rev-vdW-DF2//r2SCAN+rVV10 gives tricarbonyl(trimethylenemethane)ruthenium adsorbed on a full inhibitor layer of acetylacetone (enol) (bound by Hacac + OH* → C5H7O2* + H2O; 3.0 per nm²), less one molecule per cell, on hydroxylated m-ZrO2(-111) with 4.5 bridging OH/nm² (1.33 nm² supercell) (remark: not checked against measurements; the reference layer relaxed to a lower form) a molecular adsorption energy, E(surface + molecule) − E(surface) − E(molecule) of -0.49 eV. transition-state theory on ωB97M-V//PBE0-D3(BJ) gives the gas-phase reaction BH2(OtBu) → BH + tBuOH (remark: not checked against measurements; the saddle lies below the separated products) a log10 of the high-pressure-limit rate constant in s⁻¹ at 200 °C of -36.7, a log10 of the high-pressure-limit rate constant in s⁻¹ at 300 °C of -27.1 and a log10 of the high-pressure-limit rate constant in s⁻¹ at 400 °C of -20.7. ωB97M-V/C-PCM//B3LYP-D4 predicts that the Si-N hydrolysis step in acidic wet etching of SiCN (modeled by the Si(OH)3-NHSi(CH3)3 cluster) with aqueous H3O⁺ (3 added explicit waters, c(etchant) = 1 mol/L, along the associative path) (remark: this method missed its lab check; the vibrations don't confirm a saddle) has a G_rel of the 1st TS (forming Si–O bond, 25 °C, zero at separated reactants) of 16.2 kJ/mol. LAK on r2SCAN geometries predicts that an O atom (bonded to 2 In and 2 Zn; to 2 In and 1 Zn without the defect; 3.17 Å from the defect) at interstitial H (charge +1; as a hydroxyl; nearest metals In at 2.6 Å, Zn at 2.7 Å, Zn at 2.7 Å, Zn at 2.7 Å and Ga at 3.3 Å) in low-density amorphous InGaZnO4 (5.24 g/cm³) (remark: such values missed their lab check; a learned potential made the glass) has a C_Q (e²qQ/h) of ¹⁷O of -2.48 MHz. r2SCAN-D4//ωB97X-D3(BJ) predicts that the electron-impact fragmentation of RuF2(CO) gas into the anion RuF2⁻ and the cation CO⁺ (remark: not checked against measurements) has a thermodynamic threshold (T = 0 K) of 13.44 eV. scalar-relativistic PBE0 predicts that a pair of neutral Na and Os atoms in vacuum (lowest-lying state found, central collision (b = 0), energy in the centre-of-mass frame) (remark: not checked against measurements; lacks spin-orbit coupling, which matters here) has a distance of closest approach at 1 eV of 1.967 Å, a distance of closest approach at 3 eV of 1.802 Å, a distance of closest approach at 10 eV of 1.531 Å, a distance of closest approach at 30 eV of 1.266 Å and a distance of closest approach at 100 eV of 0.993 Å. r2SCAN+rVV10 predicts that Hf0.5Zr0.5O2 in the tetragonal P42/nmc structure with Ca replacing 3.12% of the cations, charge-balanced by vacancies on 1.56% of the O sites (epitaxial constraint: polar phase (111), biaxial strain +1%, orientation of lowest energy for this phase, 1 SQS, Zr16Hf15CaO63) (remark: not checked against measurements) has a calculated E_gap (counting any defect levels) of 4.5 eV. r2SCAN+rVV10 gives a short-circuited CoAl(110)/Hf0.5Zr0.5O2(001)/CoAl(110) capacitor with a ferroelectric Pca2_1 film (8 cation planes thick, ordered alloy, CsCl-type CoAl strained to fit the film, abrupt single-domain model, polarization counted from cubic fluorite, at the interface that the polarization points toward) (remark: not checked against measurements; the electrode is strained by up to 6.9%; the film reconstructed here) an areal density of contacts between zirconium in the film and cobalt in the electrode of 10.1 per nm², a d_min(Zr_film–Co_electrode) of 2.73 Å, a mean contact distance between the film's zirconium and the electrode's cobalt atoms of 3.08 Å, an areal density of contacts between hafnium in the film and cobalt in the electrode of 10.1 per nm², a d_min(Hf_film–Co_electrode) of 2.76 Å and a mean contact distance between the film's hafnium and the electrode's cobalt atoms of 3.11 Å.